DFT results

gaseous SbH2(OiPr)⁺ (doublet, cation of: dihydrido(isopropoxo)antimony) was studied in ωB97X-D3(BJ) (remark: the ion is at best metastable), where its Sb partial atomic charge (Hirshfeld) equals 0.75 e, its Hirshfeld charge on each terminal H atom bonded to the central Sb equals 0.05 e, its Hirshfeld charge on the isopropoxide ligand equals 0.16 e, its Hirshfeld spin population ρ_spin(Sb) equals 0.55, its Hirshfeld ρs per terminal H at the central Sb equals 0.07 and its Hirshfeld spin population of the OiPr group equals 0.30.

gaseous SbCl2Br (name: bromodichloroantimony) was studied in ωB97X-D3(BJ), where its Sb partial atomic charge (Hirshfeld) equals 0.47 e, its q_Hirshfeld per Cl atom equals -0.17 e and its Br partial atomic charge (Hirshfeld) equals -0.14 e.

Within ωB97X-D3(BJ), gaseous Sb(NMe2)⁻ (doublet, anion of: (dimethylamido)antimony) is found to have a Sb partial atomic charge (Hirshfeld) of -0.57 e, a net charge on the dimethylamino ligand from Hirshfeld population analysis of -0.43 e, a Hirshfeld spin population ρ_spin(Sb) of 0.86 and a dimethylamido ligand spin population from Hirshfeld analysis of 0.14.

gaseous SbEt3 (name: triethylantimony) was studied in ωB97X-D3(BJ), where its Sb partial atomic charge (Hirshfeld) equals 0.24 e and its Hirshfeld charge of each ethyl fragment equals -0.08 e.